DFT results

crystal; space group; functional; result
Cs2OsF6; P-3m1; r²SCAN; "second-order elastic constant C11 45.1 GPa; second-order elastic constant C12 20.5 GPa; second-order elastic constant C13 17.5 GPa; second-order elastic constant C33 31.6 GPa; second-order elastic constant C44 12.0 GPa; second-order elastic constant C14 -2.3 GPa"
PbZnMnF6; P-31c, No. 163; r2SCAN+U; "energy above the hull (EAH) 22 meV/atom; mass density 5.45 g/cm^3; formation energy per atom including spin-orbit coupling -2.648 eV per atom"
Ti2FePdSb2; I-42d, No. 122; r²SCAN; E_f -0.58 eV per atom
Pa2O4S; R-3m, No. 166; r2SCAN + spin-orbit coupling; "valence-band spin splitting 0.00 meV; valence-band linear Rashba/Dresselhaus spin-splitting coefficient 0.00 eV Å; spin-orbit-induced spin splitting in the conduction band 0.00 meV; spin-splitting coefficient α for conduction electrons 0.00 eV Å"
Ba3AlP3; Pnma, No. 62; r2SCAN+rVV10; "bandgap pressure coefficient αP -65.0 meV/GPa; computed band-gap deformation potential dE_g/d ln V 2.45 eV; computed slope of the minimum direct gap vs. ln(V/V0) 2.18 eV; incompressibility K 37.7 GPa"
ZnAl2; I4/mmm, No. 139; r²SCAN; "R at λ = 450 nm 87 %; R at λ = 550 nm 85 %; R at λ = 633 nm 76 %; R at λ = 650 nm 74 %"
Sc4ZnC2Bi; P-6m2, No. 187; r²SCAN; net magnetization 0.00 μB/atom
TiNiB4; P6/mmm; r²SCAN; "interband imaginary permittivity ε″ at 3 eV 12; interband imaginary permittivity ε″ at 5 eV 9.0"
Ba2BiCoO6; I4/mmm, No. 139; r2SCAN+U; "shortest Co–O bond length 1.87 Å; shortest Bi–O bond length 2.08 Å; shortest Ba–O bond length 2.91 Å"
PaAsS4; C2, No. 5; r2SCAN+rVV10; "EFG Vzz (Pa) 31.9 ×10²¹ V/m²; electric field gradient asymmetry η at the protactinium nucleus 0.21; EFG Vzz (As) 11.9 ×10²¹ V/m²; electric field gradient asymmetry η at the arsenic nucleus 0.72; As quadrupolar coupling constant CQ (absolute value) 89.6 MHz; highest As NQR frequency 48.5 MHz"
Sc3SeBr7; P3m1, No. 156; r2SCAN+rVV10; "electron effective mass mn* (density of states) 6.8 mₑ; effective density of states for electrons at room temperature 4.4e+20 cm⁻³; energy offset of the second conduction band from the first 0.00 eV; effective mass (holes) 1.6 mₑ; effective hole mass for density of states calculations 3.9 mₑ; NV (300 K) 1.9e+20 cm⁻³"
SrPt3Zn2; P6/mmm, No. 191; r²SCAN; "interband imaginary permittivity ε″ at 3 eV 8.3; interband imaginary permittivity ε″ at 5 eV 4.8"